Calculated properties

Formula & Symmetry & System & Theory & Remark & Result \\
\hline
the gas-phase reaction SeEt2 + HF → SeEtF + C2H6 & - & - & PBE0-D3(BJ) & - & magnitude of the transition state's imaginary frequency 1521 cm-1; F-H distance in the transition state (breaking bond) 1.210 Å; Se-C distance in the transition state (breaking bond) 2.470 Å; C-H distance in the transition state (forming bond) 1.338 Å; Se-F distance in the transition state (forming bond) 2.216 Å \\
isolated Sb adatom on an unsupported 1T-PtS$_{2}$ monolayer & - & - & rev-vdW-DF2 & not checked against measurements & formation energy when neutral (from solid Sb) 1.59 eV \\
the reaction Al(C2H5)2* + CoCl2* → Al(C2H5)2Cl* + CoCl* on Al/Co-terminated CoAl(110) & - & - & harmonic transition-state theory on optB88-vdW//rev-vdW-DF2 & the same calculation in rev-vdW-DF2 missed its lab check on barriers; the program warned about an electronic state; the saddle has no imaginary mode on a rigid slab; close to its periodic image, so may depend on the cell's size; the saddle is only one stage's, and another may be higher; the barrier may be too low, as DFT didn't follow the whole path; DFT didn't follow the whole path & log10 of the backward rate constant in s⁻¹ (300 °C, per site at unit coverages) 5.8 \\
alpha-Al$_{2}$O$_{3}$ & #167 & selenium on the oxygen site (Se$_{O}$), net spin 1 μB at charge +1 and 0 μB at charge 0 & HISS & one charge is never the lowest (negative U); such values missed their lab check & relaxation energy (charge +1, from the geometry of charge 0) 1.23 eV; Huang Rhys factor (charge +1, from the geometry of charge 0) 18; effective phonon energy (charge +1, along the +1/0 configuration coordinate) 60 meV; relaxation energy (charge 0, from the geometry of charge +1) 1.30 eV; Huang Rhys factor (charge 0, from the geometry of charge +1) 18; effective phonon energy (charge 0, along the +1/0 configuration coordinate) 64 meV \\
gaseous In(AsH3)⁻ & - & triplet, anion of: (arsine)indium & ωB97M-V//ωB97X-D3(BJ) & the singlet is spin-contaminated, so the true gap is probably about twice this & electronic energy of the singlet relative to the triplet 0.11 eV \\
bare Mo(110) & - & C atom (in CH3; bonded to 3 H, and to 3 Mo of the surface) of reacted SiMe2(NMe2)2 (split into C5H15N2Si (on Mo) and CH3 (on Mo)), coverage 0.89 per nm² & r2SCAN on r2SCAN+rVV10 geometries & other products may be lower & Bader charge of C (ground state) -0.58 e; Bader charge of C (with the core hole, counting its charge) -1.26 e; adsorbate's gain of Bader electrons with the core hole (which overstates the charge transfer) 0.69 \\
c-C5H5(a) + O(a) → c-[CCHCHCHCH](a) + OH(a) on Rh(211) & - & - & rev-vdW-DF2 & - & C-H distance in the transition state (breaking bond) 1.45 Å; H-O distance in the transition state (forming bond) 1.18 Å; magnitude of the transition state's imaginary frequency (rigid slab) 1271 cm-1; net Bader charge on the adsorbate in the transition state -0.85 e; zero-point correction to the forward barrier -0.17 eV \\
dissociation of InH$_{3}$(AsH$_{3}$) into InH$_{2}$(AsH$_{3}$) and H in the gas phase & - & - & r2SCAN-D4//ωB97X-D3(BJ) & not checked against measurements & bond dissociation energy at 0 K 2.97 eV \\
bixbyite In$_{2}$O$_{3}$ & - & tantalum on the indium site (Ta$_{In}$), on the 24d site with 6 O neighbours at a mean 2.19 Å & HSE & a further charge may be stable & highest stable charge 2 e; lowest stable charge 0.00 e \\
the Σ51 (117)[1-10] symmetric tilt grain boundary in fcc Cu & - & - & RPBE & not checked against measurements; the cut leaves faces that lie above the crystal's plain ones & work of separation 2.14 J/m² \\
gas-phase ion-pair dissociation e⁻ + CH$_{2}$=CF → C$_{2}$HF⁺ + H⁻ + e⁻ & - & parent molecule: 1-fluorovinyl radical & B2GP-PLYP-D3(BJ)//ωB97X-D3(BJ) & not checked against measurements & thermochemical threshold energy at 0 K 12.69 eV \\
interstitial Al in amorphous Ru$_{80}$P$_{20}$ & - & relaxed from the largest voids, mean over sites & r²SCAN & this method missed its lab check; a learned potential made the glass; other atoms move most in some hops; single hops understate the barrier to diffusion & barrier of the easiest single hop 1.19 eV \\
surface reaction SiCl$_{2}$F$_{2}$* → SiClF$_{2}$* + Cl* on the Si-terminated PtSi(011) surface (axes b < a < c) & - & - & RPBE//rev-vdW-DF2 & the reactant is unbound in this method, so this means little & activation barrier from the adsorbed reactant 0.69 eV \\
gaseous Fe(allyl)2 & - & name: bis(allyl)iron & binary-encounter-Bethe (BEB) theory on Hartree-Fock orbitals with an ωB97M-V threshold & not checked against measurements; Hartree-Fock's electronic state may differ from DFT's & total electron-impact ionization cross section at 8 eV 0.152 Å²; total electron-impact ionization cross section at 10 eV 0.731 Å²; total electron-impact ionization cross section at 12 eV 1.53 Å²; total electron-impact ionization cross section at 15 eV 3.11 Å²; total electron-impact ionization cross section at 20 eV 6.53 Å²; total electron-impact ionization cross section at 30 eV 11.8 Å² \\
the reactant complex of the gas-phase ligand exchange MoOCl3 + AlH(CH3)2 → MoH(O)Cl2 + Al(CH3)2Cl & - & doublet & PBE0-D3(BJ)//ωB97X-D3(BJ) & not checked against measurements & enthalpy at 298 K relative to the separated reactants -137.1 kJ/mol \\
gas-phase reaction TaI5 → TaI4 + I & - & - & rev-vdW-DF2//PBE0-D3(BJ) & not checked against measurements & reaction enthalpy at 298 K 204.8 kJ/mol \\